Computed values

* RuPt$_{3}$Cu$_{2}$Al$_{2}$ (Fmmm): r²SCAN electronic density of states near the Fermi level (within about 0.4 eV) 0.451 states/eV per atom
* Mg$_{3}$CdAsSe$_{2}$I (P1): r²SCAN E$_{f}$ -1.0 eV/atom
* Cs2ReFBr5 (I4mm), (100) surface, 14.9 Å film: r²SCAN (remark: not the ground state) largest single-site spin moment (m$_{max}$) 1.622 Bohr magnetons
* Sr$_{2}$SeBr$_{2}$ (R-3m), 2D form, 3-layer: r2SCAN+D3(BJ) computed bandgap 3.9 eV
* HgZn$_{2}$S$_{3}$, thin film exposing the (11-20) face, around 8 Å in thickness, indices relative to the ordered structure's axes, outermost S exchanged for Se: HSE06 computed smallest direct gap 2.646 eV
* Ti$_{10}$FeSb$_{5}$ (C2): PBEsol electronic density of states near the Fermi level (within about 0.4 eV) 1.004 states/eV per atom, spin polarisation near the Fermi level 2.16 %, largest single-site spin moment (m$_{max}$) 1.177 Bohr magnetons
* CoNiAs (Pnma), neutral Ni-on-As antisite defect (NiAs), 24-atom supercell: PBEsol average outward relaxation of the first-neighbor shell around the defect 0.006 angstrom, maximum atomic displacement in the host lattice 0.113 angstrom
* La3Y2Au3 (Immm), (010) surface, 8.0 Å film: PBEsol electronic density of states near the Fermi level (within about 0.2 eV) 1.262 states/eV per atom
* Sr3Mg3In8 (Immm): r2SCAN+SOC (remark: doubtful: it includes the strain energy of another functional's geometry) E$_{f}$ -0.4 eV/atom
* Hf$_{5}$AlPb$_{2}$ (101) surface (I4/mcm), d$_{slab}$ = 7.4 Å: PBEsol electronic density of states near the Fermi level (within about 0.2 eV) 0.942 states/eV per atom
* BaSr$_{2}$O (Fd-3m), Hf atom occupying a Sr lattice site (HfSr), substituted fraction x = 1/16: PBEsol (remark: doubtful) substitution energy 0.4 eV
* LiYCu$_{2}$P$_{2}$ (10-10) surface (P-3m1), d$_{slab}$ = 13.6 Å: r2SCAN+rVV10 γ$_{surf}$ 1.8 J m-2
* Rb2Cd2OSe2 (C2/m), (010) surface, 6.4 Å film: HISS computed bandgap 2.8 eV
* Zr3Fe2Cu (P4/mmm): PET-OMat-S (machine-learned potential) atomic volume 16 Å^3/atom
* strontium trisulfide (010) surface (Aea2), d$_{slab}$ = 12.1 Å: HISS computed bandgap 2.7 eV
* YScAu$_{2}$Ge$_{2}$ (P3m1), Ni atom occupying an Au lattice site (NiAu) (7-fold site), substituted fraction x = 1/8: BEEF-vdW (remark: doubtful: it includes the strain energy of another functional's geometry) substitution energy -0.4 eV
* MgPtPd$_{4}$ (100) surface (Cmmm), d$_{slab}$ = 5.9 Å: PBEsol work function φ 4.9 eV
* Pd7InSb2As2 (C2/m): PBEsol (remark: doubtful: it relaxed to a cell whose proportions differ from the given one's by over 8%; without LO-TO splitting) ω$_{max}$(Γ) 273 cm^-1
* Ti2V5W5 (P3m1), Mn substituting for V (next to 2 Ti, 3 V and 9 W), 1 in 15: PBEsol electronic density of states near the Fermi level (within about 0.4 eV) 1.127 states/eV per atom
* BaAgF$_{6}$ (C2/m): SevenNet-0 (machine-learned potential) (remark: doubtful) G$_{H}$ 13.46 GPa, polycrystalline Young's modulus (Hill) 37.11 GPa, single-crystal elastic constant C11 70.24 GPa, single-crystal elastic constant C12 39.68 GPa, single-crystal elastic constant C13 34.79 GPa, single-crystal elastic constant C33 102.1 GPa
* CsRbH$_{2}$Cl$_{4}$ (I422): PBEsol single-crystal elastic constant C33 19.03 GPa, single-crystal elastic constant C44 5.41 GPa, ν$_{H}$ 0.306, v$_{L}$ (polycrystal) 2.784 km s⁻¹, polycrystalline transverse sound velocity 1.471 km s⁻¹, Θ$_{D}$ (elastic) 162.0 K
* Hf$_{2}$PSe (11-20) surface (R3m), d$_{slab}$ = 7.2 Å: PBEsol computed bandgap 0.0 eV
* Zr$_{8}$C$_{3}$N$_{2}$ (110) surface (C2/m), d$_{slab}$ = 16.7 Å: r2SCAN+SOC electronic density of states near the Fermi level (within about 0.2 eV) 0.561 states/eV per atom
* Rb$_{2}$KTcO$_{4}$ (100) surface (I-4), d$_{slab}$ = 12.7 Å: PBEsol ionization potential (IP) 2.8 eV
* Y$_{6}$In$_{2}$CO (Fm-3m), S atom occupying an O lattice site (SO), substituted fraction x = 1/4: MACE-MPA-0 (machine-learned potential) substitution energy 3.2 eV
* hexagonal GdPdAl (10-10) surface, d$_{slab}$ = 12.4 Å: HSE06 computed bandgap 0.0 eV
* Ti$_{3}$AlC (Pm-3m), Zn atom occupying an Al lattice site (ZnAl), substituted fraction x = 1/8: LDA electronic density of states near the Fermi level (within about 0.4 eV) 0.664 states/eV per atom
* AlAsSiS (P3m1), 2D form, 2-layer: LDA (remark: doubtful) ionization potential (IP) 5.9 eV
* In$_{2}$Ga$_{2}$Te$_{5}$S (Cm): HSE06+D3(BJ) median optical excitation energy 4.271 eV
* Cu$_{2}$HgSiSSe$_{3}$ (010) surface (Cm), d$_{slab}$ = 8.0 Å: r²SCAN electron affinity (EA) 4.4 eV
* dicobalt germanide (Pnma): HSE06 (remark: doubtful: it includes the strain energy of another functional's geometry) E$_{f}$ 0.0 eV/atom
* HgTl$_{4}$S$_{2}$ (100) surface (P-1), d$_{slab}$ = 3.9 Å: HISS+SOC computed smallest direct gap 2.040 eV